First-principles data

formula & symmetry & theory & remark & Wiedemann–Franz electronic thermal conductivity at 300 K [W/(m·K)] & ratio of bulk modulus to shear modulus & longitudinal sound velocity v$_{L}$ [km/s] & sound velocity v$_{T}$ (shear mode) [km/s] & Debye velocity [km/s] & T$_{Debye}$ [K] & amorphous limit of the lattice thermal conductivity [W/(m·K)] \\
\hline
lanthanum gold zinc silicide La$_{2}$AuZnSi$_{2}$ & P$\bar{6}$m2, no. 187 & DFT (r2SCAN) & metallic, and in good metals electrons carry most of the heat & 6.6 & 1.81 & 4.58 & 2.58 & 2.87 & 300 & 0.67 \\